Formula & Method & Remark & Result \\
\hline
Si–S glass (33 at.% Si and 67 at.% S) & r2SCAN+rVV10 & a learned potential made the glass & mean Born charge (S) -1.15 e; mean Born charge (Si) 2.33 e \\
Si-Y-O-N glass (cation ratio Si:Y = 61:39, N/(N+O) = 0.17) & r2SCAN+rVV10 & a learned potential made the glass & mean Born charge (N) -2.31 e; mean Born charge (O) -1.99 e; mean Born charge (Si) 3.21 e; mean Born charge (Y) 3.71 e \\
zinc indium gallium oxide glass (Zn$_{0.43}$In$_{0.3}$Ga$_{0.27}$O$_{1.285}$) & r2SCAN+rVV10 & a learned potential made the glass & mean Born charge (Ga) 2.91 e; mean Born charge (In) 3.23 e; mean Born charge (O) -2.07 e; mean Born charge (Zn) 2.13 e \\
Ge–Te–Se glass (43 at.% Ge, 17 at.% Te and 40 at.% Se) & r2SCAN+rVV10 & a learned potential made the glass & mean Born charge (Ge) 2.20 e; mean Born charge (Se) -1.81 e; mean Born charge (Te) -1.34 e \\
hafnium zirconium silicon oxide glass (Zr/(Hf+Zr+Si) = 0.31, Si/(Hf+Zr+Si) = 0.19) & r2SCAN+rVV10 & a learned potential made the glass & mean Born charge (Hf) 4.98 e; mean Born charge (O) -2.36 e; mean Born charge (Si) 3.63 e; mean Born charge (Zr) 5.06 e \\
amorphous Nb93Si7 oxide & r2SCAN+rVV10 & a learned potential made the glass & mean Born charge (Nb) 6.23 e; mean Born charge (O) -2.47 e; mean Born charge (Si) 4.36 e \\
Si-O-N glass (N/(N+O) = 0.59) & r2SCAN+rVV10 & a learned potential made the glass & mean Born charge (N) -2.26 e; mean Born charge (O) -1.88 e; mean Born charge (Si) 3.25 e \\
amorphous Sb40S50Te10 & r2SCAN+rVV10 & a learned potential made the glass & mean Born charge (S) -2.31 e; mean Born charge (Sb) 3.33 e; mean Born charge (Te) -1.80 e \\